Computed values

## PtSrSbO6 (P312, No. 149)
HSE06 results
theoretical band gap: 0.64 eV

## chalcopyrite copper gallium ditelluride, after r2SCAN+rVV10 structural relaxation
G0W0 from r2SCAN, plus r2SCAN's shift by spin-orbit coupling results
theoretical band gap: 1.23 eV
measured: band gap = 1.23 eV (chalcopyrite)

## Yb2Cl3 (C2/m, No. 12)
r2SCAN+rVV10 results
theoretical band gap: 0.43 eV

## CuBaTeF (P4/nmm, No. 129), based on the r2SCAN crystal structure
G0W0 from HSE06 results
theoretical band gap: 2.54 eV
measured: band gap = 2.3 eV (298 K, bulk sample)